1. Si(111):Cl with one Cl on every top-layer Si atom, plus 3.5 adsorbed Cl per nm², removal of one surface atom as SiCl4(g), 1.15 nm² supercell: r2SCAN+rVV10 (remark: not checked against measurements; a rebuilt layer, which a real surface needn't reach; an upper bound) lowest-energy removal cost among the sites examined, any ligands taken off the surface 1.33 eV
2. single-layer SnS with the SnS structure, at +4% strain along the armchair axis with the other axis held, in a form with no polar shift, on the polar form's lattice: PBEsol (remark: not checked against measurements) energy measured from that of the polar phase 32.56 meV per 4-atom cell
3. SiOCH model surface of methylated a-SiO2 (2.8 Si-CH3/nm², 1.4 OH/nm²), reaction O-H* + PH2(tBu) → O-PH(tBu)* + H2 (PH2(tBu) = (tert-butyl)phosphine), surface cell area 1.45 nm², p = 10 Pa: transition-state theory on HSE06-D3(BJ)//r2SCAN+rVV10 (remark: r2SCAN+rVV10 missed its lab check on sticking probabilities; one patch of a glass that a learned potential made; the slab may have a lower form; with estimated vibrations) activation energy for reaction out of the adsorbed state from the Arrhenius equation at 250 °C 2.92 eV, lg(k/s⁻¹) for the reaction starting from the adsorbed state, 250 °C -16.9, log10 of the back-reaction rate constant in s⁻¹ at 250 °C -10.7, log10 of the reactive uptake coefficient at 250 °C -27.3
4. fcc Cu(111) / Y-terminated C15 Al2Y(111) junction, listed bottom to top, common cell with 19:4 surface unit cells, peak strain 0.4%, successive crystals' close-packed directions rotated 23°: r2SCAN (remark: an idealized interface) interlayer distance, lower Cu to upper Al2Y 1.10 angstrom, interfacial Cu-Al bond length (shortest), lower Cu and upper Al2Y 2.47 angstrom, interfacial Cu-Y bond length (shortest), lower Cu and upper Al2Y 2.84 angstrom
5. 5-layer stack of GaS in AbbA BccB CaaC AbbA BccB stacking, sites labeled bottom to top, uppercase for anions and lowercase for cations: rev-vdW-DF2 with spin-orbit coupling (remark: not checked against measurements) difference in mean electrostatic potential at the atomic sites (layer 2 minus layer 1, counted from the bottom) -9.8 mV, difference in mean electrostatic potential at the atomic sites (layer 3 minus layer 2, counted from the bottom) -16.1 mV, difference in mean electrostatic potential at the atomic sites (layer 4 minus layer 3, counted from the bottom) -15.9 mV, difference in mean electrostatic potential at the atomic sites (layer 5 minus layer 4, counted from the bottom) -22.6 mV
6. OsAl [Pm-3m], Al vacancy: r2SCAN + defect scattering theory (remark: not checked against measurements; spin-orbit coupling would change it) dilute-limit defect resistivity per at.% 6.23 μΩ cm per at.%
7. gas-phase reaction SiCl3F → SiCl2F + Cl: a collision-limit estimate on r2SCAN-D4//PBE0-D3(BJ) with Lindemann falloff (remark: not checked against measurements) log10 of an upper bound on the rate constant in s⁻¹ at 300 °C, in 100 Pa of N2 -24.9
8. a free-standing (011) film of 8 cation layers cut from polar orthorhombic (Pca21) ZrO2, polar axis c, 1×2 cell, with 3 × (F⁻ added on the positive face and O replaced by F on the negative face) per 76 Å² cell: r2SCAN+rVV10 (remark: not checked against measurements; it may have no barrier to the lower form; only metastable) effective coordination number (ECoN) of cation layer 1 from the positive polar face 5.5, effective coordination number (ECoN) of cation layer 2 from the positive polar face 6.7, effective coordination number (ECoN) of cation layer 3 from the positive polar face 6.8, effective coordination number (ECoN) of cation layer 4 from the positive polar face 6.9, effective coordination number (ECoN) of cation layer 5 from the positive polar face 6.8, effective coordination number (ECoN) of cation layer 6 from the positive polar face 6.5